The band of the O-H stretch of weakly hydrogen-bonded OH bonded to Si (the lower in wavenumber of 2 such; one mode per cell) at the reacting site before the step Ge-O-H* + HfCl4 → Ge-O-HfCl3* + HCl (earlier: GeCl4 binds at O-H and loses Cl as HCl, then H2O replaces the grafted group's Cl with OH, releasing HCl (three times)) on Q³ α-cristobalite SiO₂(101) surface (4.9 SiOH nm⁻²) (1.6 nm² supercell) was studied in rev-vdW-DF2 (remark: not checked against measurements), where its surface-normal component of the infrared intensity per cell equals 17 km/mol.